Calculated properties

Zn2SrK2S4 in C2/m; DFT-HSE06 (remark: without LO-TO splitting); maximum zone-center phonon frequency (no LO-TO splitting): 324 1/cm
AlInO3 in R3m, uniaxial strain ∥ [11-20]: +1.5%; DFT-r2SCAN (remark: without LO-TO splitting); maximum zone-center phonon frequency (no LO-TO splitting): 671 1/cm
IrW in P4/mmm; DFT-r2SCAN (remark: without LO-TO splitting); maximum zone-center phonon frequency (no LO-TO splitting): 156 1/cm
CdK2Rb2P2 in R-3m; DFT-r2SCAN (remark: without LO-TO splitting); maximum zone-center phonon frequency (no LO-TO splitting): 341 1/cm
Al6InSb3As4 in C2/m, at 8 GPa; DFT-r2SCAN (remark: without LO-TO splitting); maximum zone-center phonon frequency (no LO-TO splitting): 309 1/cm
ScSr2SbO6 in R-3; DFT-HSE06 (remark: without LO-TO splitting); maximum zone-center phonon frequency (no LO-TO splitting): 798 1/cm
Ge5SSeTe3 in Cm; DFT (LDA) (remark: without LO-TO splitting); maximum zone-center phonon frequency (no LO-TO splitting): 239 1/cm
AuTi2H2 in I4/mmm; DFT-r2SCAN (remark: without LO-TO splitting); maximum zone-center phonon frequency (no LO-TO splitting): 1329 1/cm
TiAs in P-6m2, -3% biaxial strain in the (0001) plane, other dimensions held; DFT-HSE06 (remark: without LO-TO splitting); maximum zone-center phonon frequency (no LO-TO splitting): 292 1/cm
MgSeO4 in Pmn21; PET-OMat-S (machine-learned potential) (remark: without LO-TO splitting); maximum zone-center phonon frequency (no LO-TO splitting): 890 1/cm
NaKInGaF6 in F-43m, +1.5% shear strain between [001] and [110]; DFT-PBEsol (remark: without LO-TO splitting); maximum zone-center phonon frequency (no LO-TO splitting): 523 1/cm
ordered GeS0.5Se0.5 in R-3m; AM05 (remark: without LO-TO splitting); maximum zone-center phonon frequency (no LO-TO splitting): 201 1/cm
BaRuAs in P4/nmm, on the lattice of BaRuP; DFT-HSE06 (remark: without LO-TO splitting); maximum zone-center phonon frequency (no LO-TO splitting): 298 1/cm
NbPt in Amm2, -0.5% uniaxial strain along [001]; DFT-PBEsol (remark: without LO-TO splitting); maximum zone-center phonon frequency (no LO-TO splitting): 225 1/cm
Ga2InPSb2 in Cm; DFT-r2SCAN (remark: without LO-TO splitting); maximum zone-center phonon frequency (no LO-TO splitting): 341 1/cm
Mo2NbSi6 in C222, biaxial ε_∥ = +1%, (001) plane; SevenNet-0 (machine-learned potential) (remark: without LO-TO splitting); maximum zone-center phonon frequency (no LO-TO splitting): 384 1/cm